Calculated properties

When the aqueous cleavage of the Sn-O bond of Sn(CH3)(OH)2-OSn(OH)2CH3 (a cluster model of a tin-oxo resist) by H2O2 (keeping its O-O bond) (3 further explicit waters, etchant at 1 mol/L, a path on which the metal first binds the new group) is calculated with PBE0-D3(BJ)/SMD//B3LYP-D4 (remark: this method missed its lab check; the change with temperature is unreliable; the metal has fewer neighbors than in many solids, so may react far more easily than its film; the metal may hold too few waters; ωB97M-V's barriers on metals are below measured ones; forms with a further bridge, which can be much lower, were left out), the log10 of the per-bond transition state theory rate in s⁻¹ at 80 °C in 1 M etchant is 9.7.

When Ge-Ge bond oxidation by HO₂⁻ in water (Ge cluster model GeH₂(GeH₃)-GeH₃) (no further explicit waters, etchant at 1 mol/L, one-step oxidation) is calculated with PBE0-D3(BJ)/SMD//B3LYP-D4 (remark: this method missed its lab check; the change with temperature is unreliable; with so few waters the barrier may be far off; ωB97M-V's barriers for Ge and SiGe are far above those from measured etch rates), the log10 of the per-bond transition state theory rate in s⁻¹ at 80 °C in 1 M etchant is 1.0.

When Si–Si bond rupture in aqueous medium with HF as the etching species (silicon represented by the cluster Si(SiH₃)(OH)₂–SiH₃) (6 further explicit waters, etchant at 1 mol/L, associative path) is calculated with LC-ωPBE-D3(BJ)/SMD//B3LYP-D4 (remark: this method missed its lab check; the change with temperature is unreliable; rough, as its top isn't a saddle), the log10 of the per-bond transition state theory rate in s⁻¹ at 80 °C in 1 M etchant is -1.9.

When the aqueous cleavage of the Si-As bond of SiF3-AsH2 (a cluster model of arsenic-doped silicon) by F⁻ (3 further explicit waters, etchant at 1 mol/L, associative path) is calculated with PBE0-D3(BJ)/SMD//B3LYP-D4 (remark: this method missed its lab check; the change with temperature is unreliable), the log10 of the per-bond transition state theory rate in s⁻¹ at 80 °C in 1 M etchant is 5.0.

When the aqueous cleavage of the Ga-O bond of Ga(OH)2(H2O)-OIn(OH)2(H2O) (a cluster model of an oxide of In, Ga, Zn or Sn, such as IGZO or ITO) by F⁻ (3 further explicit waters, etchant at 1 mol/L, a path on which the metal first binds the new group) is calculated with PBE0-D3(BJ)/SMD//B3LYP-D4 (remark: this method missed its lab check; the change with temperature is unreliable; the metal has fewer neighbors than in many solids, so may react far more easily than its film; the metal may hold too few waters; ωB97M-V's barriers on metals are below measured ones; forms with a further bridge, which can be much lower, were left out), the log10 of the per-bond transition state theory rate in s⁻¹ at 80 °C in 1 M etchant is 8.5.

When the cleavage of the Si–N bond by aqueous OH⁻ in the SiF₃-N(CH₃)₂ cluster model of SiCN (3 further explicit waters, etchant at 1 mol/L, associative path) is calculated with DLPNO-CCSD(T)/CBS//B3LYP-D4 plus ωB97M-V/SMD solvation (remark: this method missed its lab check; the change with temperature is unreliable; ωB97M-V's Si-N barriers are far below those from measured etch rates), the log10 of the per-bond transition state theory rate in s⁻¹ at 80 °C in 1 M etchant is 4.1.

We ran LC-ωPBE-D3(BJ)/SMD//B3LYP-D4 on the aqueous cleavage of the Si-N bond of Si(SiH3)2(NH2)-NHSiH3 (a cluster model of silicon-rich nitride) by HF2⁻ (3 further explicit waters, etchant at 1 mol/L, associative path) (remark: this method missed its lab check; the change with temperature is unreliable; probably overstates the barrier, as another protonated group would leave first; ωB97M-V's Si-N barriers are far below those from measured etch rates) and found that its log10 of the per-bond transition state theory rate in s⁻¹ at 80 °C in 1 M etchant is 3.9.

When the aqueous reaction of water with the In₂O₃ model cluster In(OH)F(H₂O)-OIn(OH)₂(H₂O) that breaks the In–O bond (3 further explicit waters, in pure water, hydrolysis) is calculated with r²SCAN-D4/SMD//B3LYP-D4 (remark: this method missed its lab check; the change with temperature is unreliable; the metal has fewer neighbors than in many solids, so may react far more easily than its film; the metal may hold too few waters; ωB97M-V's barriers on metals are below measured ones; forms with a further bridge, which can be much lower, were left out), the log10 of the per-bond transition state theory rate in s⁻¹ at 80 °C in pure H2O is 7.8 and the log10 of the per-bond transition state theory rate in s⁻¹ at 160 °C in pure H2O is 8.6.

We ran ωB97M-V/C-PCM//B3LYP-D4 on the aqueous cleavage of the Ge-Ge bond of Ge(SiH3)2(OH)-GeH3 (a cluster model of SiGe) by HF2⁻ (3 further explicit waters, etchant at 1 mol/L, direct path with no adduct) (remark: this method missed its lab check; ωB97M-V's barriers for Ge and SiGe are far above those from measured etch rates) and found that its log10 of the per-bond transition state theory rate in s⁻¹ at 25 °C in 1 M etchant is -9.8.

When the aqueous cleavage of the Si-O bond of Si(CH=CH2)(CH3)2-OSiH3 (a cluster model of a silylated oxide or low-k film) by F⁻ (3 further explicit waters, etchant at 1 mol/L, associative path) is calculated with ωB97M-V/C-PCM//B3LYP-D4 (remark: this method missed its lab check; the change with temperature is unreliable), the log10 of the per-bond transition state theory rate in s⁻¹ at 80 °C in 1 M etchant is -1.2.

When the aqueous cleavage of the Si-Br bond of Si(SiH3)3-Br (a cluster model of silicon after a halogen's etch) by OH⁻ (1 further explicit water, etchant at 1 mol/L, direct path with no adduct) is calculated with ωB97M-V/C-PCM//B3LYP-D4 (remark: this method missed its lab check; the change with temperature is unreliable; rough, as its top isn't a saddle; with so few waters the barrier may be far off), the log10 of the per-bond transition state theory rate in s⁻¹ at 80 °C in 1 M etchant is 7.2.

When the aqueous cleavage of the Si-C bond of SiF3-CH=CH2 (a cluster model of a low-k film, as made or after a plasma) by HF (3 further explicit waters, etchant at 1 mol/L, associative path) is calculated with PBE0-D3(BJ)/SMD//B3LYP-D4 (remark: this method missed its lab check; the change with temperature is unreliable), the log10 of the per-bond transition state theory rate in s⁻¹ at 80 °C in 1 M etchant is -3.8.

When Si(OSiH₃)₂(CH₃)–OSiH₃ + HF·H₃O⁺ (aqueous Si–O cleavage, low-k OSG cluster model) (3 further explicit waters, etchant at 1 mol/L, its parts already together, associative path) is calculated with DLPNO-CCSD(T)/CBS//B3LYP-D4 plus ωB97M-V/SMD solvation (remark: this method missed its lab check; the change with temperature is unreliable), the per-bond log10 TST rate (rate in s⁻¹) for 1 M preassociated etchant at T = 80 °C is -3.1.

When the aqueous oxidation of the Si-Si bond of SiH₂F-SiH₃ (a silicon cluster model) by peracetic acid with HF (3 further explicit waters, etchant at 1 mol/L, its parts already together, multistep oxidation) is calculated with PBE0-D3(BJ)/SMD//B3LYP-D4 (remark: this method missed its lab check; the change with temperature is unreliable), the per-bond log10 TST rate (rate in s⁻¹) for 1 M preassociated etchant at T = 80 °C is 2.2.

When the aqueous cleavage of the Si-O bond of Si(CH=CH2)(CH3)2-OSiH3 (a cluster model of a silylated oxide or low-k film) by water (3 further explicit waters, in pure water, direct path with no adduct) is calculated with r²SCAN-D4/SMD//B3LYP-D4 (remark: this method missed its lab check; the change with temperature is unreliable), the log10 of the per-bond transition state theory rate in s⁻¹ at 80 °C in pure H2O is -7.0 and the log10 of the per-bond transition state theory rate in s⁻¹ at 160 °C in pure H2O is -5.1.

When the Ge–Ge bond-breaking reaction of NH₄⁺/HF₂⁻ with Ge(OH)₃-GeH₃, a cluster model for germanium, in water (3 further explicit waters, etchant at 1 mol/L, its parts already together, associative path) is calculated with PBE0-D3(BJ)/SMD//B3LYP-D4 (remark: this method missed its lab check; the change with temperature is unreliable; ωB97M-V's barriers for Ge and SiGe are far above those from measured etch rates), the per-bond log10 TST rate (rate in s⁻¹) for 1 M preassociated etchant at T = 80 °C is -10.1.

When Hf–O bond cleavage in HfF₃-OHf(OH)₃ (a cluster model of HfO₂) by H₃PO₄ in aqueous solution (3 further explicit waters, etchant at 1 mol/L, a path on which the metal first binds the new group) is calculated with LC-ωPBE-D3(BJ)/SMD//B3LYP-D4 (remark: this method missed its lab check; the change with temperature is unreliable; the metal has fewer neighbors than in many solids, so may react far more easily than its film; the metal may hold too few waters; ωB97M-V's barriers on metals are below measured ones; forms with a further bridge, which can be much lower, were left out), the log10 of the per-bond transition state theory rate in s⁻¹ at 80 °C in 1 M etchant is 5.2 and the log10 of the per-bond transition state theory rate in s⁻¹ at 160 °C in 1 M etchant is 6.6.

When the breaking of the Si-C bond in a cluster model of SiC or SiCO, Si(OH)₃-CH₂Si(OH)₃, through acid hydrolysis with H₃O⁺ in water (3 further explicit waters, etchant at 1 mol/L, dissociative path) is calculated with r²SCAN-D4/SMD//B3LYP-D4 (remark: this method missed its lab check; the change with temperature is unreliable; probably too high, as the hydronium must stay beside the bond), the log10 of the per-bond transition state theory rate in s⁻¹ at 80 °C in 1 M etchant is -10.1 and the log10 of the per-bond transition state theory rate in s⁻¹ at 160 °C in 1 M etchant is -7.8.

When the cleavage of the Zn–O bond of the Zn(OH)(H₂O)₂–OIn(OH)₂(H₂O) cluster by HF in aqueous solution (model of In, Ga, Zn or Sn oxide, e.g. IGZO or ITO) (3 further explicit waters, etchant at 1 mol/L, a path on which the metal first binds the new group) is calculated with LC-ωPBE-D3(BJ)/SMD//B3LYP-D4 (remark: this method missed its lab check; the change with temperature is unreliable; the metal has fewer neighbors than in many solids, so may react far more easily than its film; the metal may hold too few waters; ωB97M-V's barriers on metals are below measured ones; forms with a further bridge, which can be much lower, were left out), the log10 of the per-bond transition state theory rate in s⁻¹ at 80 °C in 1 M etchant is 6.9.

We ran r²SCAN-D4/SMD//B3LYP-D4 on the Ge–H bond-breaking reaction of Ge(GeH₃)(SiH₃)₂–H, a cluster model for SiGe, with HF₂⁻(aq) (3 further explicit waters, etchant at 1 mol/L, direct path with no adduct) (remark: this method missed its lab check; the change with temperature is unreliable; ωB97M-V's barriers for Ge and SiGe are far above those from measured etch rates) and found that its log10 of the per-bond transition state theory rate in s⁻¹ at 80 °C in 1 M etchant is -7.1.

When the cleavage of the Si–Ge bond by aqueous OH⁻ in the Si(GeH₃)(OH)₂-GeH₃ cluster model of SiGe (no further explicit waters, etchant at 1 mol/L, associative path) is calculated with DLPNO-CCSD(T)/CBS//B3LYP-D4 plus ωB97M-V/SMD solvation (remark: this method missed its lab check; the change with temperature is unreliable; with so few waters the barrier may be far off; ωB97M-V's barriers for Ge and SiGe are far above those from measured etch rates), the log10 of the per-bond transition state theory rate in s⁻¹ at 80 °C in 1 M etchant is 3.5.

When the aqueous-phase scission of the Si-O linkage by F⁻ in the Si(CH₃)(OH)₂-OSiH₃ cluster representing a low-κ organosilicate dielectric (2 further explicit waters, etchant at 1 mol/L, associative path) is calculated with PBE0-D3(BJ)/SMD//B3LYP-D4 (remark: this method missed its lab check; the change with temperature is unreliable), the log10 of the per-bond transition state theory rate in s⁻¹ at 80 °C in 1 M etchant is 3.7.

When the aqueous cleavage of the Si-N bond of Si(OH)3-N(SiH3)2 (a cluster model of silicon nitride) by acetic acid (3 further explicit waters, etchant at 1 mol/L, associative path) is calculated with r²SCAN-D4/SMD//B3LYP-D4 (remark: this method missed its lab check; the change with temperature is unreliable; ωB97M-V's Si-N barriers are far below those from measured etch rates), the log10 of the per-bond transition state theory rate in s⁻¹ at 80 °C in 1 M etchant is 0.6.

We ran ωB97M-V/C-PCM//B3LYP-D4 on the cleavage of the Si–Ge bond by aqueous NH₂O⁻ in the SiH(GeH₃)(OH)-GeH₃ cluster model of SiGe (3 further explicit waters, etchant at 1 mol/L, associative path) (remark: this method missed its lab check; the change with temperature is unreliable; ωB97M-V's barriers for Ge and SiGe are far above those from measured etch rates) and found that its log10 of the per-bond transition state theory rate in s⁻¹ at 80 °C in 1 M etchant is 7.0.